DFT results

## Ba1 La1 Sr2 Zn1 in Cmcm
SevenNet-l3i5 (machine-learned potential) results
shear modulus (Hill average): 9.78 GPa
Young's modulus (Hill average): 24.93 GPa
highest zone-centre vibration of the computed cell: 115.9 cm⁻¹
energy of mixing from Ba2Sr2Zn and La2Sr2Zn in the I4/mmm structure: 32.37 meV/atom
Poisson's ratio (Hill average): 0.274
longitudinal speed of sound in a polycrystal: 2.814 km/s

## Cd2 S3 Sn4 Te3 in Amm2
PET-OMat-S (machine-learned potential) results
volume: 27.9 Å³/atom

## Al3 Rh1 Sc3 Sn2, thin film exposing the (10-10) face, around 12 Å in thickness, indices relative to the ordered structure's axes, outermost Sc exchanged for Lu
HSE06 hybrid DFT results
work function: 3.53 eV

## N2 Ti1 Zr1 in P-3m1
PBEsol+DMFT results
largest lasting moment of a d shell in the paramagnet: 0.075 μB
largest instantaneous moment of a d shell: 1.409 μB

## iron trigallide in P4$_2$/mnm, $\mathrm{Pt_{Ga}}$ defect (3-fold site), x_Pt = 8.33%
r2SCAN meta-GGA results
net spin moment of the cell: 4.999 μB
largest spin moment on one atom: 1.582 μB

## C4 Ta2 W1 Zr1 in I-4m2, $\mathrm{V_{Zr}}^{0}$ defect, 32-atom supercell
HSE06 hybrid DFT results
density of states within about 0.4 eV of the Fermi level: 0.206 states/eV per atom

## CuFeSb in R3m, (11-20) surface, 8.1 Å film
SOGGA results
density of states within about 0.2 eV of the Fermi level: 0.661 states/eV per atom
spin polarisation near the Fermi level: -20.15 %
largest spin moment on one atom: 2.909 μB

## Al3 Li2 Ni3 Sc3 Zn1 in Imm2
PET-OMat-S (machine-learned potential) results
transverse speed of sound in a polycrystal: 3.154 km/s
elastic Debye temperature: 427.1 K

## (110) Ni1 V1 surface in P4/mmm, 10.6 Å thick film
optB86b-vdW results
density of states within about 0.2 eV of the Fermi level: 1.211 states/eV per atom

## Fe5 Sb4 in I4/m, $\mathrm{Fe_{i}}^{0}$ defect, iron-rich, 27 atoms/cell
MACE-MPA-0 (machine-learned potential) results
formation energy: 0.41 eV

## Rh8 Ru1, thin film exposing the (100) face, slab thickness ca. 8 Å, Miller indices {110} in the underlying cubic lattice, Ni substitution at the outermost Rh positions
HSE06 hybrid DFT results
remark: doubtful
density of states within about 0.2 eV of the Fermi level: 0.532 states/eV per atom

## Al1 Cu1 Ni2 in I4/mmm
r2SCAN meta-GGA results
density of states within about 0.2 eV of the Fermi level: 0.308 states/eV per atom
mean Fermi velocity: 7.053 10⁵ m/s

## Ca2 F2 S1, thin film exposing the (11-20) face, around 10 Å in thickness, indices relative to the ordered structure's axes, outermost Ca exchanged for Zn
r2SCAN meta-GGA results
calculated smallest direct gap: 3.075 eV

## CaMgIn in I4/mmm
r2SCAN meta-GGA results
lattice constant a: 4.565 Å
lattice constant c: 16.23 Å

## La1 P6 Y5 in C2/m
BEEF-vdW results
density of states within about 0.4 eV of the Fermi level: 0.110 states/eV per atom

## Cd4 S3 Se1 in Pmn2$_1$, $\mathrm{Al_{Cd}}$ defect (site 1 of 3), substitution level 1/16
PET-MAD-S 1.6 (machine-learned potential) results
substitution energy: -0.65 eV